r2SCAN meta-GGA run on Cs₂Na₁₂S₇ (space group P-3) finished: ΔH_f = -1.3 eV per atom
r2SCAN meta-GGA run on Pt₄Sc₂Si₃Zn (space group P-4m2) finished: ΔH_f = -1.0 eV per atom
r²SCAN+U run on CuIrO₄Zn (space group Imma) finished: ΔH_f = -1.1 eV per atom
r2SCAN meta-GGA run on O₄Pt₃Tl (space group Fm-3m) finished: ΔH_f = -0.7 eV per atom